Simulation summary

HSE06 gives a nearest-neighbor Liᵢ–V_Si pair in diamond cubic Si (charge +1, spin 1, about Cs symmetry, nucleus: Si with 3 Si at 2.31 to 2.35 Å and 1 Li at 2.46 Å, with the most spin, mean of 2 alike) (remark: the isotropic part lacks core polarization) a principal ²⁹Si hyperfine value (smallest in size) of -16.7 MHz, a principal ²⁹Si hyperfine value (middle in size) of -17.4 MHz and a principal ²⁹Si hyperfine value (largest in size) of -91.9 MHz. HSE06 predicts that the point defect Niᵢ in 4H-SiC (space group P6₃mc) (4H polytype, charge +1, spin 1/2, about Cs symmetry, nucleus: Si with 4 C at 1.85 to 1.89 Å, 3.74 Å from the atom with the most spin) (remark: the isotropic part lacks core polarization) has a principal ²⁹Si hyperfine value (smallest in size) of 8.09 MHz, a principal ²⁹Si hyperfine value (middle in size) of 8.38 MHz and a principal ²⁹Si hyperfine value (largest in size) of 8.87 MHz. HSE06 predicts that Cr on Si's site in β-Si3N4 (space group P63/m) (charge -1, spin 3/2, about Cs symmetry, nucleus: Si with 4 N at 1.68 to 1.75 Å, 3.01 Å from the atom with the most spin) (remark: the isotropic part lacks core polarization) has a principal ²⁹Si hyperfine value (smallest in size) of -4.52 MHz, a principal ²⁹Si hyperfine value (middle in size) of -4.91 MHz and a principal ²⁹Si hyperfine value (largest in size) of -6.83 MHz.